Relaxed structures from a DFT study of an As vacancy near the interface of pseudomorphic In0.5Al0.5As on In0.5Ga0.5As(001)

They can include metastable forms and reference structures, such as a clean host or a free molecule. Learned potentials proposed many of the starting structures, and made any amorphous part.

A periodic cell (Al48As191Ga48In96, charge +3), relaxed in HSE06:
383
Lattice="11.8138 11.8138 0 -11.8138 11.8138 0 0 0 35.1779" pbc="T T T"
As -4.313 4.431 0.692
As 1.595 4.431 0.689
As -1.596 7.384 0.691
As 4.311 7.384 0.69
As -10.219 10.338 0.691
As -4.313 10.337 0.691
As 1.594 10.337 0.691
As 7.502 10.338 0.692
As -7.503 13.291 0.69
As -1.596 13.291 0.692
As 4.311 13.291 0.693
As 10.218 13.291 0.691
As -4.312 16.244 0.691
As 1.594 16.245 0.694
As -1.596 19.198 0.692
As 4.31 19.198 0.693
In 0.001 5.908 2.149
In 0.001 0.002 2.151
Ga -2.953 2.956 2.158
Ga 2.954 2.956 2.156
In -5.907 5.909 2.152
In 5.907 5.909 2.15
Ga -8.861 8.864 2.16
Ga -2.954 8.862 2.158
Ga 2.954 8.862 2.158
Ga 8.861 8.862 2.159
In -5.907 11.816 2.151
In 0 11.816 2.151
In 5.908 11.816 2.152
Ga -2.954 14.769 2.159
Ga 2.954 14.77 2.16
In 0 17.724 2.154
As -1.589 4.436 3.621
As 4.317 4.436 3.62
As -4.318 7.385 3.622
As 1.59 7.384 3.621
As -7.498 10.345 3.623
As -1.591 10.343 3.622
As 4.317 10.342 3.622
As 10.224 10.343 3.621
As -10.224 13.293 3.62
As -4.319 13.292 3.622
As 1.588 13.291 3.623
As 7.497 13.291 3.622
As -1.592 16.25 3.623
As 4.316 16.251 3.623
As -4.318 19.198 3.621
As 1.588 19.2 3.624
In 0.001 2.958 5.078
Ga -2.952 5.912 5.08
Ga 2.954 5.911 5.081
In -5.907 8.866 5.079
In 0 8.864 5.077
In 5.907 8.865 5.079
Ga -8.86 11.822 5.082
Ga -2.954 11.819 5.082
Ga 2.955 11.819 5.081
Ga 8.862 11.819 5.082
In -5.908 14.772 5.08
In -0.001 14.772 5.079
In 5.909 14.773 5.079
Ga -2.955 17.726 5.084
Ga 2.954 17.728 5.083
In -0.001 20.681 5.082
As -4.315 4.435 6.55
As 1.592 4.433 6.55
As 1.589 10.341 6.549
As 7.498 10.34 6.55
As -1.59 7.392 6.55
As 4.317 7.39 6.551
As -10.226 10.348 6.55
As -4.319 10.343 6.551
As -7.498 13.301 6.554
As -1.593 13.3 6.552
As 4.317 13.299 6.55
As 10.225 13.299 6.551
As -4.32 16.248 6.552
As 1.588 16.251 6.55
As -1.593 19.206 6.553
As 4.317 19.208 6.553
In 0.001 0.011 8.011
Ga -2.95 2.962 8.007
Ga 2.952 2.962 8.014
In -5.902 5.917 8.004
In 0.001 5.911 8.002
In 5.906 5.913 8.009
Ga -8.861 8.875 8.005
Ga -2.956 8.867 8.006
Ga 2.954 8.868 8.004
Ga 8.859 8.868 8.013
In -5.907 11.822 8.007
In 0 11.822 8.002
In 5.913 11.824 8.001
Ga -2.956 14.776 8.01
Ga 2.957 14.781 8.004
In -0.001 17.73 8.007
As -1.587 4.441 9.482
As 4.317 4.442 9.489
As -4.313 7.391 9.484
As 1.592 7.387 9.477
As 4.321 10.347 9.475
As 10.224 10.348 9.483
As -7.5 10.352 9.481
As -1.594 10.351 9.477
As -10.223 13.301 9.489
As -4.321 13.3 9.484
As 1.588 13.304 9.474
As 7.502 13.297 9.478
As -1.597 16.259 9.482
As 4.319 16.259 9.478
As -4.319 19.201 9.485
As 1.586 19.215 9.473
In -0.002 2.964 10.943
Ga -2.952 5.911 10.937
Ga 2.952 5.919 10.94
In -5.915 8.867 10.929
In -0.012 8.858 10.916
In 5.906 8.87 10.934
Ga -8.863 11.822 10.945
Ga -2.957 11.824 10.934
Ga 2.969 11.84 10.914
Ga 8.867 11.829 10.937
In -5.911 14.774 10.945
In -0.003 14.782 10.927
In 5.919 14.786 10.924
Ga -2.956 17.73 10.948
Ga 2.96 17.752 10.921
In -0.002 20.685 10.941
As -4.312 4.439 12.415
As 1.599 4.438 12.423
As -1.585 7.394 12.42
As 4.319 7.394 12.423
As -10.223 10.342 12.414
As 1.59 10.35 12.376
As 7.507 10.335 12.407
As -4.333 10.355 12.406
As -7.501 13.303 12.42
As -1.599 13.312 12.41
As 4.325 13.31 12.405
As 10.229 13.299 12.419
As -4.322 16.251 12.423
As 1.576 16.289 12.382
As -1.596 19.212 12.418
As 4.317 19.212 12.415
Ga -2.99 8.859 13.842
Ga 2.943 8.897 13.825
In 0.013 11.824 13.815
In 5.947 11.845 13.841
Ga 2.981 14.854 13.802
In 0.005 0.003 13.873
Ga -2.946 2.965 13.866
Ga 2.947 2.951 13.888
In -5.899 5.924 13.863
In 0.002 5.904 13.872
In 5.905 5.912 13.885
Ga -8.862 8.871 13.874
Ga 8.866 8.873 13.885
In -5.924 11.818 13.88
Ga -2.959 14.778 13.884
In -0.001 17.746 13.877
As 4.341 10.324 15.344
As -1.628 10.408 15.313
As 1.554 13.391 15.267
As -1.599 16.264 15.346
As 4.323 16.266 15.346
As -1.584 4.434 15.36
As 4.316 4.435 15.358
As -4.317 7.394 15.359
As 1.646 7.402 15.375
As -7.505 10.343 15.354
As 10.233 10.341 15.352
As -10.222 13.286 15.356
As -4.332 13.302 15.351
As 7.511 13.302 15.353
As -4.322 19.205 15.354
As 1.588 19.213 15.35
Ga 3.28 12.196 16.443
In -0.324 8.571 16.534
In -0.009 2.93 16.814
Ga -2.99 5.873 16.806
In -5.928 8.859 16.814
Ga -8.866 11.81 16.826
Ga -3.024 11.811 16.83
Ga 8.889 11.828 16.805
In -5.925 14.761 16.833
In 0.015 14.846 16.826
In 5.938 14.807 16.797
Ga -2.951 17.739 16.824
Ga 2.962 17.753 16.803
In 0.004 20.683 16.828
Ga 2.942 5.846 16.853
In 5.961 8.885 16.851
As -1.636 13.347 18.233
As -4.32 4.43 18.321
As 1.595 4.385 18.305
As 4.335 7.37 18.276
As -10.22 10.337 18.3
As -4.343 10.337 18.302
As 7.553 10.337 18.297
As -7.506 13.285 18.301
As 4.338 13.304 18.314
As 10.224 13.287 18.305
As -4.319 16.247 18.278
As 1.599 16.287 18.295
As -1.59 19.203 18.295
As 4.308 19.205 18.299
As -1.632 7.334 18.36
In 5.962 11.79 19.744
Al 2.941 14.813 19.731
In 0.007 5.828 19.769
Al -8.866 8.865 19.764
Al -3.013 8.861 19.758
In -5.928 11.818 19.786
Al -8.851 14.74 19.786
Al -2.986 14.799 19.775
Al 8.861 14.751 19.765
In -5.878 17.686 19.797
In -0.006 17.744 19.782
In 5.888 17.728 19.77
Al -2.929 20.664 19.78
In 0.004 23.62 19.772
In -0.338 12.117 20.072
Al 3.308 8.452 20.167
As -1.609 4.407 21.245
As 4.314 4.411 21.244
As -4.32 7.38 21.238
As -7.513 10.329 21.237
As 4.331 10.35 21.241
As 10.221 10.331 21.237
As -10.216 13.281 21.24
As -4.303 13.284 21.231
As 1.647 13.274 21.217
As 7.498 13.287 21.235
As -1.594 16.238 21.227
As 4.302 16.23 21.228
As -4.297 19.192 21.236
As 1.601 19.205 21.235
As 1.553 7.29 21.322
As -1.632 10.265 21.283
In -0.002 2.928 22.717
Al -2.961 5.898 22.701
In -5.924 8.855 22.713
Al -8.863 11.805 22.71
Al -2.992 11.81 22.741
Al 8.864 11.804 22.699
In -5.899 14.751 22.726
In -0.003 14.779 22.726
In 5.904 14.764 22.708
Al -2.946 17.711 22.714
Al 2.948 17.72 22.694
In 0.004 20.673 22.716
Al 2.971 5.828 22.775
In 5.947 8.833 22.753
In 0.013 8.851 22.789
Al 2.944 11.779 22.75
As -4.313 4.426 24.162
As 1.585 4.389 24.203
As -1.61 7.359 24.179
As 4.312 7.364 24.176
As -10.214 10.334 24.17
As -4.325 10.321 24.18
As 1.602 10.331 24.209
As 7.515 10.344 24.18
As -7.506 13.276 24.169
As -1.596 13.275 24.163
As 4.306 13.277 24.159
As 10.206 13.275 24.168
As -4.302 16.238 24.167
As 1.608 16.24 24.163
As -1.596 19.19 24.164
As 4.301 19.182 24.164
Al -2.96 8.85 25.646
Al -2.952 14.761 25.639
Al 2.952 14.754 25.637
Al 8.856 14.759 25.632
In -0.004 17.714 25.642
In 5.902 17.714 25.641
Al -2.947 20.661 25.641
Al 2.95 20.665 25.634
In -0.002 23.618 25.643
In -0.003 5.89 25.661
Al 2.967 8.837 25.662
In -5.916 11.808 25.656
In -0.013 11.817 25.671
In 5.903 11.808 25.652
Al -8.854 14.739 25.657
In -5.895 17.703 25.657
As -1.609 4.415 27.099
As 4.309 4.416 27.1
As -4.313 7.375 27.096
As 1.598 7.373 27.104
As -7.512 10.321 27.098
As -1.605 10.322 27.102
As 4.31 10.327 27.103
As 10.213 10.327 27.096
As -10.218 13.275 27.105
As -4.304 13.284 27.094
As 1.601 13.289 27.102
As 7.504 13.289 27.094
As -1.598 16.233 27.095
As 4.305 16.232 27.09
As -4.303 19.193 27.099
As 1.599 19.189 27.091
In -0.001 2.944 28.571
Al -2.957 5.899 28.565
Al 2.957 5.895 28.569
In -5.909 8.853 28.571
In 0.001 8.852 28.576
In 5.913 8.852 28.576
Al -8.862 11.8 28.569
Al -2.956 11.808 28.568
Al 2.953 11.806 28.569
Al 8.859 11.807 28.561
In -5.902 14.758 28.572
In -0.001 14.765 28.576
In 5.904 14.762 28.569
Al -2.95 17.713 28.565
Al 2.952 17.712 28.56
In 0 20.665 28.566
As -4.311 4.426 30.022
As 1.598 4.424 30.022
As -1.603 7.375 30.022
As 4.307 7.376 30.023
As -10.217 10.328 30.023
As -4.309 10.332 30.022
As 1.599 10.334 30.024
As 7.508 10.336 30.023
As -7.507 13.281 30.02
As -1.6 13.283 30.022
As 4.306 13.285 30.022
As 10.21 13.283 30.021
As -4.305 16.24 30.022
As 1.601 16.242 30.023
As -1.599 19.19 30.021
As 4.304 19.188 30.02
In 0 5.902 31.49
Al -2.955 8.856 31.488
Al 2.955 8.856 31.489
In -5.908 11.809 31.491
In 0 11.81 31.493
In 5.907 11.811 31.491
Al -8.859 14.761 31.486
Al -2.952 14.763 31.489
Al 2.953 14.764 31.489
Al 8.859 14.763 31.487
In -5.905 17.716 31.49
In 0 17.718 31.491
In 5.905 17.717 31.491
Al -2.952 20.67 31.487
Al 2.953 20.667 31.488
In -0.001 23.622 31.488
As -1.602 4.427 32.946
As 4.306 4.427 32.945
As -4.309 7.38 32.946
As 1.599 7.38 32.946
As -7.508 10.333 32.946
As -1.602 10.334 32.947
As 4.306 10.335 32.947
As 10.213 10.335 32.947
As -10.215 13.286 32.944
As -4.307 13.287 32.946
As 1.599 13.288 32.948
As 7.506 13.288 32.947
As -1.6 16.242 32.947
As 4.305 16.242 32.948
As -4.306 19.195 32.946
As 1.599 19.193 32.949
In 0 2.952 34.406
Al -2.954 5.906 34.411
Al 2.954 5.906 34.409
In -5.908 8.859 34.409
In 0 8.859 34.408
In 5.908 8.859 34.408
Al -8.86 11.812 34.41
Al -2.954 11.813 34.411
Al 2.954 11.813 34.412
Al 8.86 11.813 34.411
In -5.906 14.766 34.407
In 0 14.767 34.41
In 5.907 14.766 34.41
Al -2.953 17.72 34.411
Al 2.953 17.719 34.413
In 0 20.673 34.409

A periodic cell (Al48As191Ga48In96, charge +2, net moment 1 μB), relaxed in HSE06:
383
Lattice="11.8138 11.8138 0 -11.8138 11.8138 0 0 0 35.1779" pbc="T T T"
As -4.313 4.431 0.691
As 1.594 4.43 0.687
As -1.597 7.384 0.69
As 4.311 7.383 0.69
As -10.219 10.338 0.691
As -4.315 10.338 0.691
As 1.593 10.338 0.691
As 7.502 10.338 0.692
As -7.504 13.29 0.689
As -1.598 13.291 0.693
As 4.311 13.291 0.693
As 10.218 13.291 0.69
As -4.313 16.245 0.691
As 1.593 16.245 0.695
As -1.595 19.198 0.693
As 4.31 19.198 0.694
In 0.001 0.003 2.153
Ga -2.952 2.956 2.16
Ga 2.953 2.957 2.158
In -5.906 5.91 2.154
In 0.001 5.909 2.15
In 5.907 5.91 2.153
Ga -8.861 8.865 2.163
Ga -2.954 8.863 2.16
Ga 2.954 8.863 2.159
Ga 8.862 8.863 2.162
In -5.908 11.817 2.154
In 0 11.817 2.154
In 5.909 11.817 2.154
Ga -2.955 14.77 2.162
Ga 2.954 14.77 2.163
In 0 17.725 2.158
As -1.589 4.438 3.624
As 4.316 4.438 3.623
As -4.318 7.387 3.625
As 1.588 7.386 3.623
As -7.499 10.347 3.627
As -1.592 10.345 3.624
As 4.317 10.344 3.624
As 10.225 10.345 3.626
As -10.225 13.295 3.623
As -4.321 13.294 3.626
As 1.588 13.293 3.626
As 7.497 13.294 3.626
As -1.592 16.252 3.627
As 4.317 16.252 3.628
As -4.318 19.2 3.625
As 1.588 19.204 3.631
In 0.002 2.962 5.085
Ga -2.952 5.915 5.087
Ga 2.953 5.915 5.086
In -5.906 8.869 5.085
In 0 8.867 5.083
In 5.907 8.868 5.086
Ga -8.861 11.826 5.091
Ga -2.955 11.822 5.088
Ga 2.955 11.821 5.087
Ga 8.863 11.822 5.089
In -5.909 14.776 5.088
In 0 14.775 5.087
In 5.91 14.776 5.087
Ga -2.956 17.729 5.091
Ga 2.955 17.73 5.091
In 0.001 20.686 5.094
As -4.314 4.44 6.558
As 1.59 4.439 6.557
As -1.59 7.396 6.556
As 4.315 7.394 6.556
As -4.319 10.347 6.558
As 1.588 10.345 6.555
As 7.497 10.345 6.556
As -10.225 10.355 6.564
As -7.501 13.306 6.562
As -1.594 13.303 6.557
As 4.318 13.301 6.556
As 10.226 13.303 6.558
As -4.322 16.254 6.56
As 1.588 16.253 6.557
As -1.594 19.21 6.56
As 4.318 19.211 6.56
In 0.002 0.023 8.029
Ga -2.947 2.968 8.019
Ga 2.95 2.97 8.026
In -5.899 5.923 8.018
In 0.001 5.919 8.014
In 5.902 5.919 8.021
Ga -8.857 8.88 8.019
Ga -2.953 8.873 8.018
Ga 2.952 8.872 8.015
Ga 8.857 8.873 8.024
In -5.908 11.827 8.017
In -0.001 11.825 8.013
In 5.911 11.827 8.014
Ga -2.957 14.779 8.02
Ga 2.957 14.782 8.015
In -0.001 17.733 8.017
As -1.585 4.448 9.494
As 4.309 4.451 9.501
As -4.311 7.399 9.496
As 1.59 7.396 9.489
As -7.495 10.357 9.496
As -1.594 10.356 9.488
As 4.318 10.351 9.485
As 10.224 10.352 9.492
As -10.228 13.319 9.507
As -4.323 13.305 9.492
As 1.589 13.306 9.484
As 7.503 13.302 9.486
As -1.597 16.262 9.489
As 4.321 16.261 9.486
As -4.325 19.21 9.496
As 1.588 19.219 9.482
In -0.006 8.872 10.938
Ga -2.958 11.83 10.95
Ga 2.961 11.837 10.935
Ga 8.868 11.834 10.95
In -0.003 14.784 10.94
In 5.922 14.79 10.939
Ga 2.963 17.754 10.933
In 0.005 2.993 10.975
Ga -2.945 5.922 10.955
Ga 2.945 5.928 10.963
In -5.9 8.879 10.954
In 5.898 8.876 10.954
Ga -8.863 11.832 10.955
In -5.914 14.781 10.953
Ga -2.959 17.736 10.955
In 0 20.689 10.953
As -4.308 4.447 12.424
As -1.581 7.406 12.435
As 4.306 7.407 12.442
As -10.221 10.347 12.423
As 7.505 10.343 12.418
As -4.313 10.358 12.435
As 1.59 10.357 12.405
As -7.508 13.314 12.428
As -1.6 13.318 12.418
As 4.325 13.313 12.412
As 10.233 13.307 12.427
As -4.327 16.261 12.426
As 1.581 16.289 12.391
As -1.595 19.214 12.424
As 4.322 19.216 12.422
As 1.583 4.482 12.468
In -0.01 11.821 13.845
Ga 2.98 14.848 13.819
In 0.007 0.01 13.884
Ga -2.937 2.977 13.879
Ga 2.943 2.971 13.897
In -5.894 5.932 13.878
In 5.897 5.919 13.892
In 0.004 5.978 13.946
Ga -8.859 8.873 13.885
Ga -2.954 8.866 13.89
Ga 2.923 8.886 13.876
Ga 8.863 8.874 13.893
In -5.926 11.825 13.883
In 5.942 11.851 13.859
Ga -2.968 14.783 13.888
In -0.002 17.744 13.884
As -4.348 13.316 15.349
As 1.55 13.39 15.272
As -1.6 16.263 15.348
As -1.577 4.447 15.369
As 4.303 4.454 15.369
As -4.312 7.403 15.368
As -7.5 10.343 15.361
As 4.34 10.332 15.353
As 10.236 10.342 15.356
As -1.598 10.393 15.364
As -10.222 13.296 15.363
As 7.517 13.308 15.358
As 4.328 16.266 15.351
As -4.324 19.208 15.361
As 1.59 19.21 15.355
As 1.588 7.496 15.467
Ga 3.236 12.164 16.483
In -0.001 2.948 16.826
Ga -2.954 5.913 16.812
Ga 2.924 5.896 16.839
In -5.916 8.87 16.831
Ga -8.864 11.815 16.826
Ga -3.004 11.837 16.809
Ga 8.892 11.831 16.81
In -5.932 14.776 16.836
In -0.009 14.822 16.835
In 5.947 14.813 16.805
Ga -2.953 17.733 16.826
Ga 2.959 17.743 16.812
In 0.006 20.681 16.831
In -0.083 8.945 16.918
In 5.955 8.889 16.856
As -1.606 13.298 18.249
As -4.301 4.447 18.315
As 1.597 4.412 18.308
As -1.605 7.379 18.344
As 4.341 7.369 18.283
As -10.217 10.337 18.3
As -4.316 10.339 18.3
As 7.557 10.337 18.297
As -7.505 13.287 18.303
As 4.345 13.305 18.307
As 10.228 13.293 18.305
As -4.3 16.228 18.285
As 1.6 16.263 18.29
As -1.586 19.196 18.295
As 4.31 19.203 18.298
In -0.102 11.745 19.705
In 5.955 11.785 19.74
Al 2.926 14.77 19.74
In -0.017 5.85 19.762
Al -3.001 8.837 19.775
In -11.808 11.808 19.77
In -5.917 11.806 19.77
Al -8.855 14.75 19.776
Al -2.952 14.759 19.772
Al 8.858 14.755 19.763
In -5.87 17.679 19.79
In 0.001 17.725 19.772
In 5.881 17.712 19.767
Al -2.925 20.66 19.776
Al 2.949 20.673 19.763
Al 3.237 8.503 20.105
As 1.597 13.184 21.127
As -1.611 4.405 21.244
As 4.317 4.41 21.239
As -4.337 7.364 21.24
As -7.511 10.328 21.23
As -1.613 10.274 21.238
As 4.328 10.339 21.229
As 10.224 10.329 21.234
As -10.214 13.284 21.235
As -4.302 13.276 21.223
As 7.497 13.283 21.229
As -1.588 16.225 21.22
As 4.29 16.212 21.218
As -4.289 19.185 21.231
As 1.601 19.194 21.228
As 1.549 7.291 21.314
In 0.002 14.702 22.649
In -0.002 2.93 22.709
Al -2.969 5.891 22.698
In -5.927 8.849 22.708
In 5.941 8.825 22.732
Al -8.86 11.803 22.7
Al -2.959 11.806 22.698
Al 2.927 11.784 22.704
Al 8.862 11.802 22.693
In -5.895 14.744 22.711
In 5.895 14.756 22.7
Al -2.939 17.699 22.703
Al 2.944 17.701 22.686
In 0.007 20.665 22.706
Al 2.971 5.835 22.758
In -0.012 8.852 22.756
As 4.294 13.264 24.141
As 1.593 16.195 24.12
As -4.319 4.415 24.159
As 1.59 4.389 24.193
As -1.612 7.353 24.172
As 4.313 7.362 24.17
As -10.212 10.329 24.162
As -4.306 10.318 24.152
As 1.6 10.322 24.18
As 7.512 10.334 24.167
As -7.502 13.273 24.163
As -1.592 13.267 24.15
As 10.207 13.273 24.162
As -4.299 16.23 24.159
As -1.593 19.181 24.157
As 4.295 19.172 24.156
In -0.004 5.888 25.647
Al -2.961 8.845 25.632
Al 2.96 8.839 25.643
In -5.903 11.796 25.632
In -0.007 11.804 25.647
In 5.896 11.801 25.632
Al -8.852 14.737 25.646
Al 2.946 14.745 25.616
Al -2.946 14.752 25.624
Al 8.853 14.753 25.626
In -5.894 17.698 25.643
In 0.003 17.684 25.61
In 5.898 17.707 25.631
Al -2.947 20.655 25.629
Al 2.95 20.656 25.624
In -0.001 23.613 25.632
As -1.608 4.411 27.092
As 4.311 4.414 27.093
As -4.315 7.37 27.088
As 1.598 7.37 27.094
As -7.507 10.318 27.084
As -1.604 10.318 27.091
As 4.307 10.322 27.094
As 10.213 10.322 27.087
As -10.217 13.271 27.097
As -4.302 13.277 27.083
As 1.599 13.279 27.09
As 7.498 13.279 27.084
As -1.596 16.226 27.084
As 4.298 16.222 27.078
As -4.303 19.187 27.091
As 1.595 19.172 27.073
Al 2.95 17.705 28.549
In 0.001 20.653 28.549
In -0.001 2.941 28.561
Al -2.958 5.895 28.556
Al 2.957 5.894 28.559
In -5.91 8.848 28.56
In -0.001 8.849 28.564
In 5.911 8.848 28.563
Al -8.858 11.795 28.556
Al -2.954 11.803 28.557
Al 2.952 11.803 28.56
Al 8.857 11.802 28.552
In -5.9 14.752 28.559
In 0 14.757 28.562
In 5.901 14.757 28.556
Al -2.948 17.707 28.554
As -4.313 4.421 30.014
As 1.598 4.421 30.016
As -1.604 7.372 30.016
As 4.307 7.374 30.017
As -10.216 10.32 30.01
As -4.309 10.328 30.015
As 1.598 10.329 30.019
As 7.507 10.33 30.017
As -7.506 13.278 30.013
As -1.601 13.28 30.017
As 4.304 13.281 30.017
As 10.209 13.279 30.014
As -4.304 16.235 30.015
As 1.599 16.235 30.017
As -1.599 19.186 30.015
As 4.302 19.183 30.011
In 0 5.9 31.483
Al -2.955 8.853 31.482
Al 2.954 8.854 31.484
In -5.907 11.806 31.484
In -0.001 11.808 31.486
In 5.907 11.807 31.484
Al -8.859 14.758 31.479
Al -2.952 14.76 31.483
Al 2.952 14.76 31.484
Al 8.858 14.76 31.48
In -5.904 17.713 31.482
In 0.001 17.714 31.484
In 5.903 17.713 31.482
Al -2.951 20.667 31.481
Al 2.952 20.663 31.48
In 0 23.616 31.477
As -1.603 4.425 32.941
As 4.307 4.426 32.941
As -4.311 7.378 32.942
As 1.598 7.378 32.943
As -7.509 10.331 32.941
As -1.603 10.333 32.944
As 4.306 10.334 32.944
As 10.214 10.333 32.943
As -10.216 13.282 32.938
As -4.308 13.285 32.943
As 1.598 13.286 32.946
As 7.505 13.285 32.944
As -1.6 16.24 32.944
As 4.304 16.24 32.946
As -4.306 19.192 32.943
As 1.599 19.191 32.945
In 0 2.949 34.402
Al -2.955 5.904 34.408
Al 2.954 5.904 34.407
In -5.908 8.858 34.406
In 0 8.858 34.406
In 5.909 8.858 34.406
Al -8.861 11.81 34.407
Al -2.954 11.812 34.41
Al 2.954 11.812 34.41
Al 8.861 11.811 34.408
In -5.906 14.765 34.405
In 0 14.766 34.409
In 5.907 14.765 34.407
Al -2.952 17.719 34.41
Al 2.953 17.718 34.412
In 0.001 20.672 34.407
